Calculated properties

Calculations on the reaction CH3* → CH3(g) (desorption of a radical) at a surface Ga atom on otherwise clean GaAs(001)-c(4×4)α (a neighbouring As bears nothing, the dimer is the middle one of its block, 1.28 nm² cell) with RPBE//r²SCAN+rVV10 (remark: not checked against measurements) yield a calculated desorption energy of 1.64 eV.

Calculations on the reaction NH2* → NH2(g) (desorption of a radical) at a surface Si atom at a step's edge on otherwise H-covered 4H-SiC(000-1) with bilayer steps (a neighbouring Si bears H, 2.62 nm² cell) with RPBE//r²SCAN+rVV10 (remark: not checked against measurements) yield a calculated desorption energy of 3.86 eV.